Simulation summary

compound  space group  theory  ΔH$_{mix}$ relative to SrCaSe$_4$ (P4/nbm) and SrCaS$_4$ (P4/nbm) [meV per atom]
ordered Sr$_{0.5}$Ca$_{0.5}$SeS  Pnc2, No. 30  hybrid DFT (HSE06)  17.77